Computed values

compound, space group, case, functional, result
monoclinic Ga3Mn5Y4, No. 12, -, r2SCAN+rVV10, volume per atom 19.4 Å3/atom
orthorhombic VCuRb2S4, No. 70, -, r2SCAN+rVV10, shear modulus 7 GPa; elastic modulus 20 GPa
rhombohedral Ni7Mg3B2, No. 166, -, DFT (r2SCAN), density 6.02 g/cc; signed distance to the hull of all other phases (positive above) -18 meV atom⁻¹; cohesive energy 4.47 eV/atom; D(EF) 0.44 per eV per atom
TaIrSi, Pnma, no spin, DFT-PBE, shear modulus 126 GPa; elastic modulus 325 GPa
Ag2Sn2Se3, Cm, -, DFT-PBE, density 6.40 g/cc; signed distance to the hull of all other phases (positive above) 32 meV atom⁻¹; cohesive energy 3.01 eV/atom
Ni3Pd3Te4, Cm, -, DFT (r2SCAN), enthalpy of formation -0.23 eV/atom
LaCuS2, P21/c, "(11-1) surface, against: water", DFT (r2SCAN), depth of the valence band maximum below the vacuum level in semilocal DFT 4.97 eV; electron affinity χ from a semilocal functional 3.40 eV
triclinic RuP3, No. 2, -, DFT (r2SCAN), density 5.26 g/cc; signed distance to the hull of all other phases (positive above) -16 meV atom⁻¹; cohesive energy 4.72 eV/atom
rhombohedral AlZn2Cu, No. 166, -, DFT (r2SCAN), enthalpy of formation 0.00 eV/atom
monoclinic VAgF7, No. 11, -, r2SCAN+U, density 3.29 g/cc; signed distance to the hull of all other phases (positive above) 48 meV atom⁻¹; D(EF) 0.30 per eV per atom
trigonal Th3Y2Ba3O12, No. 164, -, hybrid DFT (HSE06), "calculated smallest direct band-gap energy Eg,dir 3.86 eV"
monoclinic Ge3SeS5, No. 9, -, HSEsol, enthalpy of formation -0.38 eV/atom